Calculated properties

At the r2SCAN+rVV10 level, K2CuGaP2 in Ibam shows a volume of 21 Å³ per atom.
According to DFT (PBEsol), Ba2PtCu in P6_3/mmc has a volume of 35 Å³ per atom.
At the r2SCAN+rVV10 level, ScNiAs in P-62m shows a volume of 15 Å³ per atom.
According to r2SCAN+rVV10, Sn3Se2S4 in C2/m has a volume of 24 Å³ per atom.
According to DFT (r2SCAN), CaMgBi2 in P4/nmm has a volume of 30 Å³ per atom.
At the DFT (r2SCAN) level, Na4BaSb2 in R-3m shows a volume of 32 Å³ per atom.
At the DFT (r2SCAN) level, Ni2Zn2Ga in I4/mmm shows a volume of 12 Å³ per atom.
According to DFT (r2SCAN), LaRhGa3 in Cmcm has a volume of 19 Å³ per atom.
At the DFT (r2SCAN) level, K2NbO3(OH) in Cm shows a volume of 13 Å³ per atom.
According to r2SCAN+rVV10, NaVTeO6 in P3 has a volume of 12 Å³ per atom.
According to DFT (r2SCAN), Nb5Co3B10 in C2/m has a volume of 9 Å³ per atom.
According to DFT (r2SCAN), Be(OH)F in Cc has a volume of 9 Å³ per atom.
According to DFT (PBEsol), Mg3Ir2H7 in C2/m has a volume of 9 Å³ per atom.
At the r2SCAN+rVV10 level, LiBiI4 in P2/c shows a volume of 37 Å³ per atom.
According to r2SCAN+rVV10, In3Bi2 in P-3m1 has a volume of 31 Å³ per atom.
According to DFT (PBE), Sr2Mg in I4/mmm has a volume of 43 Å³ per atom.